Q: What does DD-r²SCAN give for the oxygen interstitial in 2H-AlN (most stable geometry for each charge state) (remark: not checked against measurements)?
A: The minimum principal component of the elastic dipole tensor, charge state -2, Fermi level at the valence band maximum (positive for expansion) is 3.8 eV, the intermediate principal double-force moment of the defect (elastic dipole, positive = expansive), charge -2, Fermi level at the top of the valence band is 21.5 eV and the highest principal component of the elastic dipole tensor, P_max (charge state -2, Fermi level at the valence band maximum, positive for expansion of the host) is 21.5 eV.

Q: What does DFT-r2SCAN give for the fluorine–boron complex (Fᵢ–B_{Ga}) in wurtzite GaN (most stable geometry for each charge state) (remark: not checked against measurements)?
A: The P_min (q = 0), lowest principal value of the elastic dipole tensor Pij (P > 0 for expansion) is -9.2 eV, the second-largest principal component of the elastic dipole tensor for charge state 0 (positive if the defect expands the lattice) is -6.3 eV and the P1 in the 0 charge state (elastic dipole principal values ordered P1 ≥ P2 ≥ P3, positive for dilatation of the crystal) is 18.6 eV.

Q: What does DD-r²SCAN give for the rhodium interstitial in 4H-SiC (P6₃mc, no. 186) (most stable geometry for each charge state) (remark: not checked against measurements)?
A: The P_min (q = 0), lowest principal value of the elastic dipole tensor Pij (P > 0 for expansion) is 21.1 eV, the second-largest principal component of the elastic dipole tensor for charge state 0 (positive if the defect expands the lattice) is 25.2 eV and the P1 in the 0 charge state (elastic dipole principal values ordered P1 ≥ P2 ≥ P3, positive for dilatation of the crystal) is 33.0 eV.

Task: estimate the DFT-HSE06 result for the vacancy–fluorine complex (V_{O}–F_{O}) in monoclinic Ga₂O₃ (most stable geometry for each charge state) (remark: not checked against measurements).
Answer: minimum principal component of the elastic dipole tensor, charge state +1, Fermi level at the valence band maximum (positive for expansion) -9.0 eV, intermediate principal double-force moment of the defect (elastic dipole, positive = expansive), charge +1, Fermi level at the top of the valence band -0.4 eV and highest principal component of the elastic dipole tensor, P_max (charge state +1, Fermi level at the valence band maximum, positive for expansion of the host) 2.4 eV